With r2SCAN meta-GGA, we obtain for Ta3SeS3 in Cm, no. 8 (remark: doubtful: it includes the strain energy of another functional's geometry) an energy of mixing ΔE_mix (reference states: Ta3S4 and Ta3Se4, both in space group C2/m) of -0.953 meV per atom.